Calculations on Y3PdIn2 (P-3m1) with PET-OMAD-S (machine-learned potential) (remark: without LO-TO splitting) yield an ω_max(Γ) of 172 cm^-1.
Calculations on In3Al4P4As3 (R3m) (under 2 GPa) with HSE06 yield a calculated smallest direct gap of 1.851 eV.
Calculations on BaZrAs2O8 (P-3) with DD-r2SCANH+SOC yield a calculated energy gap of 7.85 eV.
With r²SCAN, we obtain for MnFe2ZnN (P4/mmm) (+2% biaxial strain in (110), no Poisson relaxation) a net spin moment of 1.65 μB/atom.
With HSE06, we obtain for CrAs2 (C2/m) (uniaxially strained by +3% along [001]) a calculated energy gap of 0.00 eV.
Calculations on Ta2NbV3Mn6 (Cmmm) (+2% (010) biaxial strain) with r²SCAN yield a maximum first-shell bond length around vanadium of 2.564 Å and a lattice strain perpendicular to the (010) planes of -1.821 %.
With r2SCAN+rVV10, we obtain for PtNiCu6 (P4/mmm) a formation energy from the elements of -0.05 eV per atom.
With HSE06, we obtain for NiPd4Bi (C2/m) an electronic density of states near the Fermi level (within about 0.4 eV) of 0.531 states/eV per atom.
With PBEsol, we obtain for GeAlGaO4 (Cc) a polycrystalline longitudinal sound velocity of 4.588 km/s, a polycrystalline shear wave velocity of 2.591 km/s and a θ_D^el of 354.8 K.
Calculations on Y2O2Te (I4/mmm) with WC yield a calculated smallest direct gap of 2.240 eV.
With r2SCAN+D3(BJ), we obtain for TaPt2S3TeSe2 (Cm) an electronic density of states near the Fermi level (within about 0.4 eV) of 0.353 states/eV per atom, a highest Γ-point phonon frequency of the simulation cell of 379.9 cm^-1 and a mixing enthalpy with respect to Cm TaPt2S3Se3 and Cm TaPt2S3Te3 of -28.47 meV/atom.
Calculations on antiperovskite Sr3SnO (Pm-3m) (-0.8% uniaxial strain along [001]) with PBEsol yield a lowest zone-center optical phonon frequency (negative if imaginary) of 84.23 cm^-1.
Calculations on Mg3ZnO4 (P4/nmm) (-1.5% biaxial strain in the (001) plane) with HSE06+BSE yield a real part of the complex refractive index at 589 nm with excitonic effects of 1.899.
Calculations on ordered In0.25Ga0.25Al0.5N (R-3m) (-1% (0001) biaxial strain) with PET-OMat-S (machine-learned potential) yield a mean atomic volume of 9.7 Å³/atom.
With r²SCAN, we obtain for ZnYPd2 (P4/mmm) a mass density of 8.628 g/cm3, an average distance from each atom to its closest neighbor of 2.783 Å, an a of 3.359 Å, a length of lattice vector c of 6.261 Å and a mean distance between the zinc site and the 8 closest atoms of 2.736 Å.
With r2SCAN+rVV10, we obtain for Ti2Pt2Ni2InAl (P-4m2) (+0.5% uniaxial strain along [001]) an electronic density of states near the Fermi level (within about 0.2 eV) of 0.759 states/eV per atom.